Computed values

We ran GGA-PBEsol on Sb substituting for Lu in M-type LuTaO4 (1 in 4) and found that its substitution energy E<sub>sub</sub> is 6.68 eV.

When a (100) slab of TiSiSb (about 9 Å thick (on the ordered crystal's own axes), with V for the outermost Ti) is calculated with r²SCAN, the net magnetization is 0.24 μB per atom.